First-principles data

crystal  symmetry  system  method  remark  result  measured
zinc-blende ZnO  -  +1.6% uniaxial strain along [111]  PBE  -  a-axis lattice constant 4.629 Å; density 5.449 g cm⁻³; average nearest-neighbor distance ⟨d$_{NN}$⟩ 2.004 Å; shortest Zn–X distance (X in the first shell) 2.004 Å; maximum first-shell bond length around zinc 2.008 Å; mean transverse strain ε$_{trans}$ -0.460 %  unstrained ZnO (zinc blende, F-43m): a = 4.463 Å; unstrained ZnO (zincite, P63mc): density 5.6 g/cm³
AgAu3Cu2Sn2  Pm  -3% biaxial strain in the (001) plane  PBE  -  density of states N(E) averaged over approximately E$_F$ ± 0.2 eV 0.322 states/eV per atom; total energy per atom referenced to zero strain 10.62 meV per atom; average in-plane stress (tensile positive) -2.996 GPa  -
TaW3Mo2  Amm2  +6.75% shear strain between [100] and [001]  PBEsol  -  density of states N(E) averaged over approximately E$_F$ ± 0.2 eV 0.451 states/eV per atom; total energy per atom referenced to zero strain 29.01 meV per atom; stress in shear 8.678 GPa  -
ordered Si$_{0.875}$Ge$_{0.125}$  P$\bar{4}$3m, cubic  -  r²SCAN  -  atomic volume 20.4 Å^3/atom  -
Al$_3$Ta$_3$N$_8$  P$\bar{6}$, hexagonal  at 15 GPa  HSE06@PBE  -  calculated lowest direct band-gap energy E$_{dir}$ 2.862 eV  -
YSc$_2$InN$_4$  R3m, rhombohedral  -0.75% biaxial strain in the (0001) plane  PBE  -  a-axis lattice constant 3.291 Å; lattice constant c 32.12 Å; density 5.781 g cm⁻³; average nearest-neighbor distance ⟨d$_{NN}$⟩ 2.303 Å; shortest N–X distance (X in the first shell) 2.258 Å; maximum first-shell bond length around nitrogen 2.380 Å  -
ZrGeSi$_2$O$_8$  C2/m, monoclinic  +2.4% biaxial strain in the (001) plane  GW (G₀W₀@PBE)  -  calculated lowest direct band-gap energy E$_{dir}$ 4.782 eV  -
germanium selenide  -  two-dimensional (2D) nanosheet  WC  -  reciprocal of the direction-averaged inverse hole effective mass 0.208 m0  -
Rh2O3(II)-type indium oxide  -  -1.2% uniaxial strain along [001]  PBEsol  doubtful  reciprocal of the direction-averaged inverse hole effective mass 2.179 m0  -
CuCo  P$\bar{3}$m1, trigonal  -  PBE  -  total magnetic moment per atom 0.00 μB per atom  -
cubic Laves phase CaPt$_2$  -  at 1.5 GPa  MACE-MPA-0 (machine-learned potential)  -  atomic volume 18.8 Å^3/atom  -
TiTaAlC  P$\bar{6}$m2, hexagonal  -  r²SCAN  doubtful: it includes the strain energy of another functional's geometry  energy per atom referenced to the P$\bar{3}$m1-ordered phase with 0% unlike pairs -33.57 meV per atom  -